Calculated properties

* InGaZnO₄ with an amorphous structure, In atom (bonded to 5 O; to 6 O without the defect; 2.87 Å from the defect) at interstitial H (charge -1; as H on metal; nearest metals Zn at 1.7 Å, In at 1.9 Å, Zn at 2.7 Å, In at 2.9 Å and Ga at 3.3 Å): LAK on r²SCAN geometries (remark: such values missed their lab check, which had only other elements; a learned potential made the glass; usually not the lowest form at this charge; includes a lasting rearrangement of the glass) ¹¹⁵In C_Q 123 MHz
* amorphous In-Ga-Zn oxide (In:Ga:Zn = 2:1:1), In atom (bonded to 6 O at 2.12 to 2.24 Å), defect-free, quenched sample 1: r²SCAN with semicore states (remark: such values missed their lab check, which had only other elements; a learned potential made the glass) ¹¹⁵In C_Q 129 MHz